PBEsol predicts that Ba2Cu2Cd2Te5 in C2/m has a speed of sound (shear waves, polycrystal) of 1.613 km/s and a θ_D from the mean sound velocity of 171.8 K.